At the DFT (LDA) level, rhombohedral Hf5CN4 (R-3m) (-1.6% biaxial strain parallel to (0001)) shows an average DOS within approximately ±0.2 eV of the Fermi level of 0.277 states/eV per atom.